DFT results

Formula	Case	Functional	Remark	Result
Ir(CH$_{3}$C(O)CHC(CH$_{2}$)O)* → Ir* + CH$_{3}$C(O)CHC(CH$_{2}$)O* on IrAl(110) (mixed Al/Ir termination)	-	harmonic transition-state theory on RPBE//rev-vdW-DF2	an earlier saddle may be higher; the saddle is mainly another motion than the bond's breaking	log10(k$_{f}$/s⁻¹) at 200 °C 3.2; log10(k$_{f}$/s⁻¹) at 300 °C 5.1; log10(k$_{f}$/s⁻¹) at 400 °C 6.4; base-10 logarithm of the per-site reverse rate constant in s⁻¹ at 300 °C and unit coverages 4.3
CH$_{2}$N* -> CH$_{2}$* + N* on PtSi(011) with Si termination, in the b < a < c setting	-	harmonic transition-state theory on RPBE//rev-vdW-DF2	the surface itself rearranges; a much lower path may exist	log10(k$_{f}$/s⁻¹) at 200 °C -13.2; log10(k$_{f}$/s⁻¹) at 300 °C -8.7; log10(k$_{f}$/s⁻¹) at 400 °C -5.6
dissociation of adsorbed CH$_{3}$CH(CH$_{3}$)NCCHNC(CH)CH$_{3}$ into adsorbed CH$_{3}$CH(CH$_{3}$)NCCHNC(C)CH$_{3}$ and H on the Al/Co-terminated CoAl(110) surface	-	harmonic transition-state theory on RPBE//rev-vdW-DF2	the program warned about an electronic state	log10(k$_{f}$/s⁻¹) at 200 °C 5.5; log10(k$_{f}$/s⁻¹) at 300 °C 6.8; log10(k$_{f}$/s⁻¹) at 400 °C 7.8
Al/Ni-terminated NiAl(110): AlH$_{3}$(N(CH$_{3}$)$_{3}$)* -> AlH$_{2}$(N(CH$_{3}$)$_{3}$)* + H*	-	harmonic transition-state theory on rev-vdW-DF2	this method missed its lab check on barriers	log10(k$_{f}$/s⁻¹) at 200 °C 12.4; log10(k$_{f}$/s⁻¹) at 300 °C 12.6; log10(k$_{f}$/s⁻¹) at 400 °C 12.7; base-10 logarithm of the per-site reverse rate constant in s⁻¹ at 300 °C and unit coverages 11.4; log10 of the fraction of gas-phase collisions with the surface that lead to reaction at 300 °C 0.0
Rh(211) surface reaction step RhCl(CO)$_{2}$(s) + BH$_{2}$(s) → Rh(CO)$_{2}$(s) + BH$_{2}$Cl(s), with (s) denoting an adsorbed surface species	-	harmonic transition-state theory on r2SCAN+rVV10//rev-vdW-DF2	the same calculation in rev-vdW-DF2 missed its lab check on barriers; the slab's lower magnetic state isn't used	log10 of the forward rate constant in s⁻¹ at 200 °C, per site at unit coverages 1.4; log10 of the forward rate constant in s⁻¹ at 300 °C, per site at unit coverages 3.3; log10 of the forward rate constant in s⁻¹ at 400 °C, per site at unit coverages 4.7; base-10 logarithm of the per-site reverse rate constant in s⁻¹ at 300 °C and unit coverages 6.5
the reaction Hf(HBr)(NH)* → Hf(NH)* + HBr* on Hf/N-terminated HfN(100)	-	harmonic transition-state theory on RPBE//rev-vdW-DF2	the program warned about an electronic state; a pose with a barely broken bond is lower; a lower path, on which other bonds change too, may exist; a reactant or product has no intact minimum	log10(k$_{f}$/s⁻¹) at 200 °C 3.9; log10(k$_{f}$/s⁻¹) at 300 °C 5.4; log10(k$_{f}$/s⁻¹) at 400 °C 6.4
CH$_{3}$NH* fragmentation step giving CH$_{3}$* + NH* on an Al$_{3}$Sc(111) slab with an Al/Sc mixed termination	-	harmonic transition-state theory on optB88-vdW//rev-vdW-DF2	the same calculation in rev-vdW-DF2 missed its lab check on barriers	log10(k$_{f}$/s⁻¹) at 200 °C 1.0; log10(k$_{f}$/s⁻¹) at 300 °C 3.2; log10(k$_{f}$/s⁻¹) at 400 °C 4.8; base-10 logarithm of the per-site reverse rate constant in s⁻¹ at 300 °C and unit coverages -6.0
Rh(C$_{2}$H$_{5}$)F$_{3}$* fragmentation step giving RhF$_{3}$* + C$_{2}$H$_{5}$* on a RhAl(110) slab with an Al/Rh mixed termination	-	harmonic transition-state theory on r2SCAN+rVV10//rev-vdW-DF2	the same calculation in rev-vdW-DF2 missed its lab check on barriers	log10(k$_{f}$/s⁻¹) at 200 °C -0.1; log10(k$_{f}$/s⁻¹) at 300 °C 2.5; log10(k$_{f}$/s⁻¹) at 400 °C 4.1; base-10 logarithm of the per-site reverse rate constant in s⁻¹ at 300 °C and unit coverages 13.1
reaction Mo(cyclo[CCHCHCHCHCH])* → Mo* + cyclo[CCHCHCHCHCH]* on Mo/N-terminated β-Mo2N(001)	-	harmonic transition-state theory on r2SCAN+rVV10//rev-vdW-DF2	the same calculation in rev-vdW-DF2 missed its lab check on barriers	log10(k$_{f}$/s⁻¹) at 200 °C 3.9; log10(k$_{f}$/s⁻¹) at 300 °C 5.5; log10(k$_{f}$/s⁻¹) at 400 °C 6.6; base-10 logarithm of the per-site reverse rate constant in s⁻¹ at 300 °C and unit coverages 8.0
reaction Ru(CH2CHCHCH)(PhEt)* → Ru(PhEt)* + CH2CHCHCH* on Ru(10-15)	PhEt: ethylbenzene	harmonic transition-state theory on optB88-vdW//rev-vdW-DF2	the same calculation in rev-vdW-DF2 missed its lab check on barriers	log10(k$_{f}$/s⁻¹) at 200 °C 8.8; log10(k$_{f}$/s⁻¹) at 300 °C 9.6; log10(k$_{f}$/s⁻¹) at 400 °C 10.1; base-10 logarithm of the per-site reverse rate constant in s⁻¹ at 300 °C and unit coverages 8.8
Cl-transfer step from adsorbed CH$_{3}$Cl to the Ni(111) surface, CH$_{3}$Cl* → CH$_{3}$* + Cl*	-	harmonic transition-state theory on optB88-vdW//rev-vdW-DF2	the same calculation in rev-vdW-DF2 missed its lab check on barriers	log10(k$_{f}$/s⁻¹) at 200 °C 8.2; log10(k$_{f}$/s⁻¹) at 300 °C 9.2; log10(k$_{f}$/s⁻¹) at 400 °C 9.9; base-10 logarithm of the per-site reverse rate constant in s⁻¹ at 300 °C and unit coverages -2.0; log10 of the fraction of gas-phase collisions with the surface that lead to reaction at 300 °C -1.5
H loss from CHNH* to give CNH* and H* on the Si-terminated (210) facet of TiSi (axis convention b < c < a)	-	harmonic transition-state theory on r2SCAN+rVV10//rev-vdW-DF2	the same calculation in rev-vdW-DF2 missed its lab check on barriers	log10(k$_{f}$/s⁻¹) at 200 °C 5.6; log10(k$_{f}$/s⁻¹) at 300 °C 7.1; log10(k$_{f}$/s⁻¹) at 400 °C 8.2; base-10 logarithm of the per-site reverse rate constant in s⁻¹ at 300 °C and unit coverages 10.0
H-transfer step from adsorbed CHCHC(CHC)CHCH to the Co(0001) surface, CHCHC(CHC)CHCH* → CHCHC(CHC)CHC* + H*	-	harmonic transition-state theory on RPBE//rev-vdW-DF2	-	log10(k$_{f}$/s⁻¹) at 200 °C 8.2; log10(k$_{f}$/s⁻¹) at 300 °C 9.1; log10(k$_{f}$/s⁻¹) at 400 °C 9.8; base-10 logarithm of the per-site reverse rate constant in s⁻¹ at 300 °C and unit coverages 8.8
reaction Ti(N(CH3)2)(NH2)(Cp)* → Ti(N(CH3)2)(Cp)* + NH2* on N/Ti-terminated TiN(100)	-	harmonic transition-state theory on rev-vdW-DF2	this method missed its lab check on barriers	log10(k$_{f}$/s⁻¹) at 200 °C -1.7; log10(k$_{f}$/s⁻¹) at 300 °C 0.8; log10(k$_{f}$/s⁻¹) at 400 °C 2.6; base-10 logarithm of the per-site reverse rate constant in s⁻¹ at 300 °C and unit coverages 9.2
SiCl$_{3}$OC(CH$_{3}$)(CHC(CH$_{3}$)(O))(ads) → acac(ads) + SiCl$_{3}$(ads) on CoSi(100) (Co/Si-terminated)	acac: acetylacetonate	harmonic transition-state theory on RPBE//rev-vdW-DF2	a lower, chelated state may have been missed; only an estimate, as no saddle converged	log10(k$_{f}$/s⁻¹) at 200 °C 5.1; log10(k$_{f}$/s⁻¹) at 300 °C 6.5; log10(k$_{f}$/s⁻¹) at 400 °C 7.6
reaction Co(iPr-amd)* + H* → Co* + HiPr-amd* on Si-terminated CoSi2(111)	HiPr-amd: N,N'-diisopropylacetamidine, iPr-amd: N,N'-diisopropylacetamidinate	harmonic transition-state theory on optB88-vdW//rev-vdW-DF2	the same calculation in rev-vdW-DF2 missed its lab check on barriers; the saddle is only one stage's, and another may be higher; DFT didn't follow the whole path	log10 of the forward rate constant in s⁻¹ at 200 °C, per site at unit coverages 2.2; log10 of the forward rate constant in s⁻¹ at 300 °C, per site at unit coverages 4.1; log10 of the forward rate constant in s⁻¹ at 400 °C, per site at unit coverages 5.4; base-10 logarithm of the per-site reverse rate constant in s⁻¹ at 300 °C and unit coverages 9.8